Simulation summary

r²SCAN predicts that Ti5CuNi2 (I4/mmm) (remark: doubtful: the cell and its end members may not have kept one structure) has an enthalpy of mixing ΔH_mix from the Im-3m end members Ti5Ni3 and Ti5Cu3 of 4.862 meV per atom.
r2SCAN+rVV10 gives Ti5Cu2Ni (I4/mmm) (remark: doubtful: the cell and its end members may not have kept one structure) an enthalpy of mixing ΔH_mix from the Im-3m end members Ti5Ni3 and Ti5Cu3 of 4.598 meV per atom.